## otherwise H-terminated 4H-SiC(000-1) with bilayer steps, reaction SiH3* → SiH2* + H* (decomposition of an adsorbed fragment; the group's H moves to a surface Si atom that is two bonds from its site) at two neighbouring atoms of a step's edge (Si-SiH3 and bare Si), 2.62 nm² supercell
r²SCAN+rVV10 results
Bader charge of the reacting H atom at the transition state: -0.49 e

## bare m-ZrO2(-111) surface, etch step *OH + *OH → *O + H2O(g) (H2O forming from OH and a neighbouring OH; once the site has reacted with 2 HBr), 1.33 nm² supercell
r²SCAN+rVV10 results
remark: the saddle covers only a later part of the step
Bader charge of the reacting H atom at the transition state: 0.62 e

## a-Si3N4 with 4.3 NH2/nm² and 4.3 NH/nm², reaction N-H* + HfCl4 → N-HfCl3* + HCl at a full inhibitor layer of 1,2-ethanedithiol (bound by ethanedithiol + NH2* → C2H5S2* + NH3; 3.4 per nm²), less one molecule per cell,, surface cell area 1.16 nm²
r²SCAN+rVV10 results
remark: an unconfirmed saddle; one patch of a glass that a learned potential made; the reference layer relaxed to a lower form; the slab has a lower form
Bader charge of the reacting H atom at the transition state: 0.36 e
Bader charge of the reacting Hf atom at the transition state: 2.44 e
Bader charge of the reacting Cl atom at the transition state: -0.41 e

## amorphous Ta2O5 with 4.7 OH/nm², reaction O-H* + MoO2Cl2 → O-MoO2Cl* + HCl at a full inhibitor layer of butylphosphonic acid (bound by BuPO3H2 + OH* → PC4H10O3* + H2O; 4.7 per nm²), less one molecule per cell,, surface cell area 1.27 nm²
r²SCAN+rVV10 results
remark: one patch of a glass that a learned potential made; the reference layer relaxed to a lower form; the slab has a lower form
Bader charge of the reacting H atom at the transition state: 0.54 e
Bader charge of the reacting Mo atom at the transition state: 2.58 e
Bader charge of the reacting Cl atom at the transition state: -0.62 e